Computed values

Within HSE, La2AgSn3 in Cm is found to have a mean density of states in a window of roughly ±0.2 eV centred on E$_F$ of 0.399 states/eV per atom.
ordered AuBr$_{1.5}$Cl$_{0.5}$ in Pm (at 4 GPa) was studied in HSE06+D3(BJ) (remark: doubtful: the run may have ended in a false, metastable or unconverged electronic or spin state), where its mean density of states in a window of roughly ±0.2 eV centred on E$_F$ equals 0.422 states/eV per atom.
NbRhNi in I4mm (on the lattice of NbRhAu) was studied in OFR2, where its mean density of states in a window of roughly ±0.2 eV centred on E$_F$ equals 0.655 states/eV per atom and its mean Fermi speed equals 2.993 10⁵ m/s.
Within GGA-PBEsol, GeMo$_2$SiSb$_2$ in P$\bar{4}$m2 is found to have a mean density of states in a window of roughly ±0.2 eV centred on E$_F$ of 0.764 states/eV per atom, a single-crystal elastic constant C11 of 166.8 GPa, a single-crystal elastic constant C12 of 170.4 GPa, a single-crystal elastic constant C13 of 114.8 GPa, a single-crystal elastic constant C33 of 201.2 GPa and a single-crystal elastic constant C44 of 92.53 GPa.
TaSi$_3$C$_4$ in R3m was studied in HSE, where its mean density of states in a window of roughly ±0.2 eV centred on E$_F$ equals 0.259 states/eV per atom.
V$_2$SSe$_2$Te in P3m1 was studied in r2SCAN+D3(BJ), where its mean density of states in a window of roughly ±0.2 eV centred on E$_F$ equals 0.549 states/eV per atom, its spin polarization P close to the Fermi level equals 79.02 % and its maximum local spin moment equals 1.422 μ_B.
TiW$_2$N$_3$ in Cm was studied in AM05, where its mean density of states in a window of roughly ±0.2 eV centred on E$_F$ equals 0.321 states/eV per atom.
Sc3FeO in Pm-3m (-0.5% biaxial strain in the (111) plane) was studied in AM05, where its mean density of states in a window of roughly ±0.2 eV centred on E$_F$ equals 1.204 states/eV per atom, its spin polarization P close to the Fermi level equals 16.35 % and its maximum local spin moment equals 2.306 μ_B.
ScAu4Sn in P6/mmm (on the lattice of YAu4Sn) was studied in LDA, where its mean density of states in a window of roughly ±0.2 eV centred on E$_F$ equals 0.480 states/eV per atom.
TaCo$_2$B$_2$ in I4/mmm (-1.5% biaxial strain in the (110) plane) was studied in HSE03, where its mean density of states in a window of roughly ±0.2 eV centred on E$_F$ equals 0.347 states/eV per atom, its total energy per atom referenced to zero strain equals 10.01 meV atom⁻¹ and its average in-plane stress (tensile positive) equals -11.71 GPa.
Within WC, Cs$_2$NaCdF$_6$ in Fm$\bar{3}$m (+1.2% biaxial strain in the (001) plane) is found to have a mean density of states in a window of roughly ±0.2 eV centred on E$_F$ of 0.860 states/eV per atom.
TiCoAl in I4mm (-1.5% uniaxial strain along [001]) was studied in GGA-PBEsol, where its mean density of states in a window of roughly ±0.2 eV centred on E$_F$ equals 0.956 states/eV per atom, its mean Fermi speed equals 2.236 10⁵ m/s, its direction-averaged Drude plasma frequency equals 3.433 eV, its ħω_p,ab equals 3.336 eV, its c-axis Drude plasma frequency equals 3.619 eV and its orientationally averaged ρλ figure of merit equals 11.94 10⁻¹⁶ Ω m².